compound  space group  system  functional  DOS within ~0.4 eV of EF [states/eV per atom]
cubic YRuZn4  #216  neutral antisite yttrium on the zinc sublattice, 24 atoms/cell  r²SCAN  0.353
Nb14FePt  P4/mmm  -  LDA  0.897
tetragonal TiIr2Cu  #123  neutral titanium vacancy defect, 32 atoms/cell  r²SCAN  0.819
rhombohedral AgCu8Se6  #148  iodine incorporated on the selenium sublattice, 1 of 12 replaced  GGA-PBEsol  0.479